Calculated properties

Ru(0001) slab with H adatoms in threefold fcc sites at full monolayer coverage, surface Ru atom (bonded to 3 H and 9 Ru, and to N of the adsorbate; 0.3 Å above the adsorbate-free surface's top heavy atom) beside intact adsorbed NO, coverage 0.99 per nm² by r2SCAN on r2SCAN+rVV10 geometries (remark: a bond of the surface opens) => Bader charge of Ru (ground state) 0.28 e, Bader charge of Ru (with the core hole, counting its charge) -0.07 e